| crystal | space group | system | functional | remark | result |
|---|---|---|---|---|---|
| AuCu3 | Pm-3m, No. 221 | (111) superlattice intrinsic stacking fault, displacement vector 1/3[-1-12], under 2% biaxial tension in the fault plane | DFT (r2SCAN) | rough | expansion normal to the fault plane 0.01 angstrom |
| midway position of the rigid shift by 1/6[11-2] across (111) in a random face-centred cubic Ag0.917Mg0.083 alloy | - | solute atoms not allowed to segregate | DFT (r2SCAN) | rough | fault-normal expansion 0.05 angstrom |
| Ni3Si | Pm-3m | antiphase boundary on (001), with a shift of 1/2[110] | DFT (r2SCAN) | rough | expansion normal to the fault plane 0.01 angstrom |
| zinc oxide | P6_3mc, No. 186 | (0001) I2 intrinsic stacking fault, free-electron density of 2×10²⁰ /cm³ | DFT (r2SCAN) | - | expansion normal to the fault plane 0.025 angstrom |
| tantalum | Im-3m, No. 229 | coherent twin boundary with (112) as the twin plane, after in-plane rigid-body translation from the ideal structure, 3% compressive strain normal to the plane, including work against the constant stress | DFT (r2SCAN) | rough | expansion normal to the fault plane 0.03 angstrom |
| intrinsic stacking fault on (111) in a random diamond-cubic Si0.833Ge0.167 alloy | - | solute atoms not allowed to segregate | DFT (r2SCAN) | - | fault-normal expansion 0.04 angstrom |
| zinc selenide | F-43m, No. 216 | intrinsic-type stacking fault on the (111) plane, 2% biaxial tensile strain in the plane | DFT (r2SCAN) | - | expansion normal to the fault plane 0.03 angstrom; electron potential-energy step across the fault, towards the cation face 0.032 eV |
| indium phosphide | F-43m, No. 216 | antiphase domain boundary on (112), translation state displaced in-plane from the ideal structure, arithmetic mean of two crystallographically distinct boundaries | DFT (r2SCAN) | - | expansion normal to the fault plane -0.012 angstrom |